Task: estimate the HSE06 hybrid DFT result for Ca3Ga3N5 (space group P-1).
Answer: computed minimum direct energy gap 2.92 eV